Simulation summary

r2SCAN+rVV10 run on glassy Si73H27 (density 2.156 g/cm³) (remark: a learned potential made the glass) finished: E-modulus = 88.0 GPa, average distance between bonded atoms = 2.336 Å, energy of formation = 0.217 eV/atom, pressure = 2.8 GPa
r2SCAN+rVV10 run on amorphous Si73C27 at 2.199 g/cm³ (remark: a learned potential made the glass) finished: E-modulus = 121 GPa, average distance between bonded atoms = 2.144 Å, energy of formation = 0.332 eV/atom, pressure = -5.4 GPa
r2SCAN+rVV10 run on glassy C35H30Si21N14 (density 2.013 g/cm³) (remark: a learned potential made the glass) finished: E-modulus = 108 GPa, mean coordination = 3.44, average distance between bonded atoms = 1.724 Å, energy of formation = -0.118 eV/atom, pressure = -1.6 GPa
r2SCAN+rVV10 run on amorphous Sb15Te85 (remark: a learned potential made the glass) finished: E-modulus = 19.8 GPa, energy of formation = 0.0806 eV/atom
r2SCAN+rVV10 run on glassy Si53C33H14 (density 1.983 g/cm³) (remark: a learned potential made the glass) finished: E-modulus = 94.7 GPa, average distance between bonded atoms = 2.002 Å, energy of formation = 0.245 eV/atom, pressure = -3.5 GPa
r2SCAN+rVV10 run on glassy C69H31 (density 2.899 g/cm³) (remark: a learned potential made the glass) finished: E-modulus = 613 GPa, mean coordination = 3.84, average distance between bonded atoms = 1.495 Å, energy of formation = 0.385 eV/atom, pressure = 40 GPa
r2SCAN+rVV10 run on glassy Si43N31H26 (density 1.986 g/cm³) (remark: a learned potential made the glass) finished: E-modulus = 81.5 GPa, average distance between bonded atoms = 1.903 Å, energy of formation = -0.485 eV/atom, pressure = -2.2 GPa
r2SCAN+rVV10 run on glassy Si78C11N11 (density 2.320 g/cm³) (remark: a learned potential made the glass) finished: E-modulus = 126 GPa, average distance between bonded atoms = 2.181 Å, energy of formation = 0.103 eV/atom, pressure = -4.1 GPa